Computed values

According to rev-vdW-DF2, Mo(NH2)(CO)2* dissociation to Mo(CO)2* + NH2* on β-Mo2N(001) (Mo/N termination) has a Mo-N separation at the saddle point for the dissociating bond of 3.07 Å, a transition-state imaginary-mode wavenumber with immobile slab atoms, sign dropped of 190 1/cm, a net atomic Bader charges summed over the adsorbate in the transition state of -1.54 e and a zero-point vibrational energy correction to the forward reaction barrier of 0.00 eV. According to ωB97X-D3(BJ), the gas-phase oxidative addition Pt(CH3)2(cod) + SiH2Cl2 → PtH(SiHCl2)(CH3)2(cod) (cod: 1,5-cyclooctadiene) has a silicon–hydrogen distance across the broken bond in the product of 2.69 Å, a Si-H Mayer BO (cleaved bond, product) of 0.06, a Pt–Si internuclear separation for the product's new bond of 2.27 Å, a MBO(Pt–Si) for the new bond in the product of 0.88, a Pt–H internuclear separation for the product's new bond of 1.61 Å and a MBO(Pt–H) for the new bond in the product of 0.73. At the LAK on r2SCAN geometries level, an In atom (with a share of the trapped electrons; neighbours O at 2.03, 2.11 and 2.18 Å; nearest metal In at 2.72 Å; 3.72 Å from the defect) at interstitial H (charge -1; as a hydroxyl; nearest metals Zn at 2.6 Å, Zn at 2.6 Å, In at 2.7 Å, Ga at 2.8 Å and Ga at 3.1 Å) in low-density amorphous structure of InGaZnO4 at 4.75 grams per cubic centimetre (remark: such values missed their lab check, which had only other elements; a learned potential made the glass; metals trap two of the electrons, and in HSE06 such forms are almost never as stable as charge +1) shows a ¹¹⁵In quadrupolar coupling constant C_Q of -335 MHz and a η (EFG) of 0.21. At the DD-PBE0 on HSE06 geometries level, the C-As pair (C_i–As_Si) in Si (charge 0, spin 1/2, about Cs symmetry, nucleus: Si with 1 C at 1.85 Å and 3 Si at 2.35 to 2.44 Å, 1.85 Å from the atom with the most spin) (remark: sensitive to the k-mesh) shows a Voronoi spin population of the atom of 0.013 electrons. According to transition-state theory with Eckart tunneling on CCSD(T)//ωB97X-D3(BJ), the homogeneous gas-phase silylation step ScCl3 + Si2H6 → Sc(SiH3)Cl2 + SiH3Cl (remark: not checked against measurements; its basis overbinds saddles with such heavy atoms, so the barrier is probably too low) has a log₁₀[k_∞(100 °C)/(cm³ molec⁻¹ s⁻¹)] of -28.4, a log₁₀[k_∞(200 °C)/(cm³ molec⁻¹ s⁻¹)] of -25.3, a log₁₀[k_∞(300 °C)/(cm³ molec⁻¹ s⁻¹)] of -23.4 and a log₁₀[k_∞(400 °C)/(cm³ molec⁻¹ s⁻¹)] of -22.0. At the transition-state theory on HSE06-D3(BJ)//r2SCAN+rVV10 level, tris(acetylacetonato)ruthenium adsorbed on a full inhibitor layer of bis(dimethylamino)dimethylsilane (bound by SiMe2(NMe2)2 + H* → SiC4H12N* + C2H7N; 0.7 per nm²) on methylated a-SiO2 (SiOCH model) with 2.8 Si-CH3 and 1.4 OH per nm² (slab cell with a surface area of 1.45 nm²) (remark: not checked against measurements; crowded by its periodic images; one patch of a glass that a learned potential made; the slab may have a lower form; with estimated vibrations) shows an Arrhenius activation energy of molecular desorption at 250 °C of 1.05 eV, a base-10 logarithm of the rate constant for desorption of the intact molecule in s⁻¹ at 150 °C of 6.7, a base-10 logarithm of the rate constant for desorption of the intact molecule in s⁻¹ at 250 °C of 9.1 and a base-10 logarithm of the rate constant for desorption of the intact molecule in s⁻¹ at 350 °C of 10.7. At the ωB97M-V/SMD//B3LYP-D4 level, aqueous-phase scission of the silicon–germanium bond in Si(GeH3)2(OH)-GeH3 (a molecular model for SiGe) by the HF2⁻ ion (3 additional explicit water molecules, 1 M etchant, associative mechanism) (remark: this method missed its lab check; ωB97M-V's barriers for Ge and SiGe are far above those from measured etch rates) shows a free energy of activation ΔG_act (25 °C, max. rise from reactants or any prior minimum) of 66.0 kJ mol⁻¹, a common logarithm of the transition-state theory (TST) rate per bond per second in 1 molar etchant at 25 °C of 1.2 and a log_10 of the per-bond second-order Eyring rate constant (M⁻¹ s⁻¹) at 25 °C in the dilute limit of 1.2. At the one-shot HSE06 on r2SCAN+rVV10 orbitals and geometries level, an isolated slab with 12 metal-atom layers built from bulk Fm-3m ZrO2 in the (110) orientation (both faces clean, not allowed to lower its symmetry) (remark: not checked against measurements; keeps its phase only while its symmetry is held; the k-mesh can miss a band edge) shows a mean IE of the two faces of 5.95 eV, an E_vac − E_CBM averaged over both faces of 1.33 eV and a calculated VBM–CBM gap (counting any surface states) of 4.62 eV. According to a collision-limit estimate on ωB97M-V//PBE0-D3(BJ), the gas-phase reaction [La(OSiMe3)3]2 → 2 La(OSiMe3)3 (remark: not checked against measurements) has a log10 of an upper bound on the high-pressure rate constant in s⁻¹ at 200 °C of -7.3, a log10 of an upper bound on the high-pressure rate constant in s⁻¹ at 300 °C of -2.2 and a log10 of an upper bound on the high-pressure rate constant in s⁻¹ at 400 °C of 1.3. According to RPBE//rev-vdW-DF2, the reaction TiCl2* + H* → TiCl* + HCl* on Si-terminated C49-TiSi2(021) (axes a < c < b) (remark: this method puts whole depositions too far uphill) has a reaction energy with each species adsorbed separately of 0.96 eV. At the r2SCAN level, an O atom (bonded to 2 In and 1 Ga; 2.63 Å from the defect) at an O vacancy (charge 0; the missing O was bonded to 1 In, 1 Ga and 1 Zn; nearest metals Ga at 1.5 Å, In at 1.7 Å, Zn at 2.3 Å, In at 3.2 Å and Zn at 3.4 Å) in a-InGaZnO (In:Ga:Zn = 4:2:3) (remark: such values missed their lab check; a learned potential made the glass) shows a ¹⁷O NMR quadrupolar coupling parameter C_Q of 4.77 MHz and a η (EFG) of 0.35. At the PBEsol level, antipolar orthorhombic (Pbca) HfO2 with La on 6.25% of the cation sites and compensating vacancies on 1.56% of the O sites, with the dopants filling adjacent cation planes in turn, normal to the polar phase's c axis (fully relaxed Hf30La2O63 supercell) (remark: not checked against measurements) shows a relative energy (polar Pca2_1 phase = 0) of -14.2 meV per formula unit. At the r2SCAN+rVV10 level, a surface O atom (bonded to H and Al, and to Al of the adsorbate; level with the adsorbate-free surface's top heavy atom) beside intact adsorbed AlMe2(OiPr) on Al2O3 (amorphous, 7.2 surface OH per nm²) (adsorbate coverage of 0.90 per nm²) (remark: one small patch, and a learned potential made the glass; the surface is metastable, as it has a lower form; a bond of the surface opens) shows an O-H bond distance of 0.96 Å, an O-Al bond distance of 1.80 Å and a length of the O-Al bond to the adsorbed species of 1.90 Å. At the r2SCAN on r2SCAN+rVV10 geometries level, a surface Al atom (bonded to 6 Ni and 4 Al, and to Cl of the adsorbate; level with the adsorbate-free surface's top heavy atom; one of 2 alike) beside reacted SiH3Cl (split into SiH3 (on Ni) and Cl (on Al and Ni)) on clean NiAl(110) (adsorbate coverage of 1.08 per nm²) (remark: other products may be lower) shows a ground-state Bader charge of Al of 1.68 e, a QTAIM charge of Al in the presence of the core hole, including the hole's charge of 0.18 e and a spread of the Al 2p3/2 initial-state shifts across like atoms (highest minus lowest) of 0.06 eV. At the PBEsol level, Ni3Te2 (P21/m) (structure optimized with r2SCAN, axes chosen so that c > a > b) shows a resistivity × mean free path (constant MFP, based on direction-averaged conductivity) of 15.6 ×10⁻¹⁶ Ω m². At the r2SCAN level, the Al-decorated Σ19 (116)/[1-10] STGB in BCC Mo (substitutional solute on the Mo site, 3.27 atoms nm⁻²) shows a nearest-neighbor Al-Mo distance (shortest) of 2.55 Å, a Bader charge of the Al solute of 1.28 e and a change in grain boundary normal expansion with respect to the clean boundary of -0.20 Å.